When cubic Ti<sub>2</sub>CrIr [Fm-3m] is calculated with r²SCAN+rVV10 (remark: doubtful: it includes the strain energy of another functional's geometry), the formation enthalpy is -0.58 eV per atom. When a (111) film of Y2Ni6B (about 9 Å thick (on the ordered crystal's own axes)) is calculated with HSE12, the E<sub>vac</sub> − E<sub>F</sub> is 3.66 eV. We ran r²SCAN+D3(BJ) on a neutral vanadium vacancy (site 1 of 2) in hexagonal V<sub>2</sub>W [P6<sub>3</sub>/mmc] (36-atom supercell, V-rich conditions) and found that its formation energy is 2.27 eV. We ran HSE06 hybrid DFT on a neutral Sc vacancy in tetragonal Sc<sub>4</sub>TiAs<sub>5</sub> [I4/m] (40-atom host supercell) and found that its DOS near E<sub>F</sub> (about ±0.4 eV) is 0.151 states/eV per atom. When Zn substituting for Ni (5-fold site) in TiNi2Si3 [I4/mmm] (1 in 16) is calculated with r²SCAN+rVV10 (remark: doubtful: it includes the strain energy of another functional's geometry), the energy of substitution is 2.79 eV. When a (100) surface slab of Rb<sub>2</sub>NbO<sub>3</sub>F (with a thickness of about 10 Å) is calculated with vdW-DF3-opt1, the CBM depth below vacuum is 3.42 eV. We ran MACE-MPA-0 (machine-learned potential) on monoclinic Rb<sub>3</sub>TlLa<sub>2</sub>In<sub>2</sub>O<sub>8</sub> [C2/m] and found that its average volume per atom is 18.2 Å³ per atom. When N incorporated on the O sublattice (site 4 of 4) in monoclinic MgO<sub>8</sub>Cl<sub>2</sub> [P2<sub>1</sub>/c] (1/32 substitution) is calculated with HSE06 hybrid DFT, the calculated maximum gap around the Fermi energy is 4.182 eV, the calculated energy of the lowest unoccupied state relative to the highest occupied state is 2.753 eV, the total magnetization of the cell is 1 μB and the maximum local spin moment is 0.522 μB. When KInCl3 [R3] is calculated with r²SCAN+SOC, the calculated maximum gap around the Fermi energy is 2.492 eV and the calculated energy of the lowest unoccupied state relative to the highest occupied state is 2.492 eV. When a monoclinic Pt<sub>2</sub>Pd<sub>2</sub>Sn(001) slab [C2/m] (slab thickness = 13.3 Å) is calculated with HSE06 hybrid DFT, the calculated bandgap energy is 0.00 eV. We ran r²SCAN+rVV10 on the (11-20) surface of SrRuFeO6 [P312] (5.0 Å film) and found that its VBM depth below vacuum is 5.98 eV. When the neutral H interstitial in hexagonal lithium chloride [P6<sub>3</sub>/mmc] (48-atom host supercell) is calculated with r2SCAN meta-GGA (remark: doubtful), the calculated maximum gap around the Fermi energy is 2.961 eV. Experimentally, undoped LiCl (phase not stated) has a band gap of 9.4 eV (minimum gap). When the neutral C interstitial in orthorhombic TiTaPt<sub>2</sub>Al<sub>4</sub> [Pmm2] (pure-element reservoirs, 32-atom supercell) is calculated with GAM (remark: doubtful: it includes the strain energy of another functional's geometry), the formation energy is 2.12 eV. When the (0001) surface of Mg3Bi2 [R-3c] (11.5 Å film) is calculated with r²SCAN-L, the CBM depth below vacuum is 4.37 eV. We ran r2SCAN meta-GGA on Li incorporated on the Ag sublattice in orthorhombic Pd<sub>5</sub>Au<sub>2</sub>Ag [Pbam] (1/4 substitution) and found that its lattice parameter a is 5.633 angstrom, its unit-cell parameter b is 11.27 angstrom, its lattice parameter c is 3.952 angstrom, its average bond length at the dopant site (12 nearest neighbors) is 2.785 angstrom and its change in cell volume per atom is -0.819 %. We ran r2SCAN meta-GGA on a tetragonal Ta<sub>3</sub>MnRu<sub>2</sub>(110) slab [P4/mmm] (slab thickness = 8.6 Å) and found that its DOS near E<sub>F</sub> (about ±0.2 eV) is 0.693 states/eV per atom.